DFT results

Q: What does HSE06+D3 give for rhombohedral InSeCl (R3m)?
A: The computed minimum vertical gap between the valence and conduction bands is 2.56 eV, the calculated density is 4.95 g/cc and the energy relative to competing phases is 51 meV atom⁻¹.
Experiment gives InSeCl (CdCl2 type, R-3m) a density of 4.52 g/cm³ (experimental density, not X-ray).